IrCaO3 (Cmcm, no. 63) was studied in LAK, where its density of states within about 0.2 eV of the Fermi level equals 0.610 states/eV per atom.